DFT results

| Compound | System | Theory | Remark | Result |
|---|---|---|---|---|
| amorphous In-Ga-Zn oxide (In:Ga:Zn = 1:2:1) | O atom (bonded to 2 Ga and 1 Zn; 2.75 Å from the defect) at interstitial H (charge +1; as a hydroxyl; nearest metals Zn at 2.5 Å, Zn at 2.5 Å, Zn at 2.5 Å, Ga at 3.2 Å and Ga at 3.2 Å) | DFT-r2SCAN | such values missed their lab check; a learned potential made the glass | ¹⁷O NMR quadrupolar coupling parameter C_Q 5.14 MHz; EFG asymmetry parameter η 0.59 |
| amorphous indium gallium zinc oxide with an atomic ratio of In:Ga:Zn = 3:1:2 | O atom (bonded to 3 In and 1 Ga; 2.48 Å from the defect) at interstitial H (charge -1; as H on metal; nearest metals Ga at 1.8 Å, In at 1.8 Å, Zn at 2.9 Å, In at 3.0 Å and In at 3.3 Å) | HSE06 on r²SCAN geometries | such values missed their lab check; a learned potential made the glass; usually not the lowest form at this charge | ¹⁷O NMR quadrupolar coupling parameter C_Q -2.37 MHz |
| a-Ga2O3 | O atom (bonded to 3 Ga at 1.91 to 1.96 Å), non-defective cell, melt-quench realization 4 | r²SCAN with semicore states | such values missed their lab check; a learned potential made the glass | ¹⁷O NMR quadrupolar coupling parameter C_Q 4.92 MHz |
| amorphous In-Ga-Zn oxide (In:Ga:Zn = 1:1:4) | O atom (bonded to 4 Zn at 1.92 to 2.03 Å), defect-free, quenched sample 2 | LAK on r²SCAN geometries | such values missed their lab check; a learned potential made the glass | ¹⁷O NMR quadrupolar coupling parameter C_Q 1.79 MHz |